DFT (r2SCAN) predicts that Sr2Pd2Au15 [R-3m] has an E_f of -0.32 eV atom⁻¹.
r2SCAN+U+rVV10 predicts that LiMnCl3 [R-3] has an E_f of -1.80 eV atom⁻¹.
DFT (r2SCAN) predicts that Hf2Cr2C3 [C2/m] (ISPIN = 1) has an E_f of -0.55 eV atom⁻¹.
DFT (r2SCAN) gives Sc2Ti2O7 [C2/m] an E_f of -3.58 eV atom⁻¹.
hybrid DFT (HSE06) predicts that calcium molybdate (CaMoO4) [C2/m] has an E_f of -2.52 eV atom⁻¹. Experiment gives CaMoO4 (I41/a) a formation enthalpy of -372.3 kcal/mol (298 K).
DFT (r2SCAN) predicts that Li6NBr3 [P21/c] has an E_f of -1.23 eV atom⁻¹.
DFT (r2SCAN) gives CeTa2O6 [P4/mmm] an E_f of -3.26 eV atom⁻¹.
r2SCAN+U gives Li4Mn3V3W2O16 [Cm] an E_f of -2.30 eV atom⁻¹.
r2SCAN+rVV10 gives PbCu2CdTe3S [Cm] an E_f of -0.24 eV atom⁻¹.
DFT (r2SCAN) gives Mn2VO5 [C2/c] an E_f of -2.28 eV atom⁻¹.
DFT (r2SCAN) gives ScCoGa3 [Pnma] an E_f of -0.44 eV atom⁻¹.
DFT (r2SCAN) gives ScIrO4 [P2_1/c] an E_f of -2.06 eV atom⁻¹.